First-principles data

formula, symmetry, system, method, remark, result
orthorhombic Ga3Fe3Mn2, "Pmmm, No. 47", "neutral carbon in an interstitial position (C_i), 32-atom cell, from the pure elements", PET-OMat-S (machine-learned potential), -, defect formation energy -0.09 eV
tetragonal Cd2Pd5Ag, "I4/mmm, No. 139", -, LDA, -, density of states N(E) averaged over approximately EF ± 0.4 eV 0.643 states/eV per atom
rhombohedral Rh6Ta7, "R-3m, No. 166", -, r2SCAN, -, density of states N(E) averaged over approximately EF ± 0.4 eV 0.808 states/eV per atom
tetragonal Al2ZnCuY, "I4mm, No. 107", "neutral interstitial yttrium (Y_i), 25-atom cell", BLYP, "doubtful: the average over energy may be far from the value at the Fermi level itself, and can even change the other way", density of states N(E) averaged over approximately EF ± 0.4 eV 0.384 states/eV per atom
rhombohedral Zr3O2(10-11), "R-3c, No. 167", 9.2 Å film, r2SCAN+D3(BJ), -, density of states N(E) averaged over approximately EF ± 0.2 eV 0.547 states/eV per atom
orthorhombic CoAsS (cobalt sulfarsenide), "Pmn2_1, No. 31", "neutral arsenic-on-cobalt antisite defect (As_Co), 24-atom cell", WC, -, density of states N(E) averaged over approximately EF ± 0.4 eV 0.314 states/eV per atom
rhombohedral Ba4As, "R-3m, No. 166", "lanthanum dopant on a barium site (La_Ba) (12-fold site), 1 in 28", TM, doubtful: it includes the strain energy of another functional's geometry, energy of substitution 1.25 eV
MnPt6Ni5, P2/m, "(001) surface, 19.4 Å film", HSE06, -, magnetization M 1.00 Bohr magnetons per atom
tetragonal Fe3CrTa4, "P4/mmm, No. 123", -, r2SCAN, -, lattice constant a 3.062 Å; unit cell dimension c 12.30 Å
trigonal TiMn2Li2Se6, "P-31m, No. 162", -, MACE-MPA-0 (machine-learned potential), -, mean atomic volume 20.0 Å^3/atom
orthorhombic Nb5Si3 (pentaniobium trisilicide), "Fmmm, No. 69", -, HSE12s, -, density of states N(E) averaged over approximately EF ± 0.4 eV 0.325 states/eV per atom
tetragonal Al3CuPt4Sr2, "P-4m2, No. 115", "neutral aluminum monovacancy (V_Al) (4-fold site), 30-atom cell", WC, -, density of states N(E) averaged over approximately EF ± 0.4 eV 0.404 states/eV per atom
α-quartz germanium dioxide, -, "sodium dopant on a germanium site (Na_Ge), 1 in 9", r2SCAN, -, energy of substitution 5.81 eV
tetragonal NbHf2CN2, "I4mm, No. 107", -, rev-vdW-DF2, -, density of states N(E) averaged over approximately EF ± 0.2 eV 0.299 states/eV per atom
monoclinic W8NbTa3, "Cm, No. 8", -, r2SCAN, -, formation energy per atom -0.10 eV/atom
MgCdZn2Se4, Cm, "(010) surface, 10.3 Å film", PBEsol, -, electron affinity (EA) 4.00 eV
chalcopyrite BeGeN2(110), -, 8.9 Å film, HSE12, -, VBM depth below vacuum 7.00 eV
trigonal Pt2LaSrAs2(11-20), "P-3m1, No. 164", 4.3 Å film, BEEF-vdW, doubtful: it includes the strain energy of another functional's geometry, E_surf 0.91 J m-2
triclinic Al2Ga3B10P15, "P1, No. 1", close pair, HSE06, -, lattice constant a 5.942 Å; cell length b 8.385 Å; unit cell dimension c 9.054 Å; d_min(Al–Al) 3.345 Å
VMo2Se5Te, -, freestanding sheet, HSEsol, doubtful, electron affinity (EA) 5.23 eV
cubic BiSr4Te3, "Pm-3m, No. 221", "neutral tellurium-on-strontium antisite defect (Te_Sr) (next to 2 Bi and 4 Te), 32-atom cell, from the pure elements", TM, doubtful: it includes the strain energy of another functional's geometry, defect formation energy 3.44 eV
rhombohedral V3C2, "R-3c, No. 167", "neutral hydrogen in an interstitial position (H_i), 40-atom cell", HISS, -, density of states N(E) averaged over approximately EF ± 0.4 eV 0.378 states/eV per atom
hexagonal MoSc6As2(10-10), "P-62m, No. 189", 6.3 Å film, r2SCAN, -, mean nearest-neighbour distance 2.729 Å; film thickness measured between the outermost atomic centers 4.689 Å; separation of the closest pair of atoms 2.648 Å
tetragonal Al2AuZr2, "P4/mbm, No. 127", -, HSE06, -, density of states N(E) averaged over approximately EF ± 0.4 eV 0.293 states/eV per atom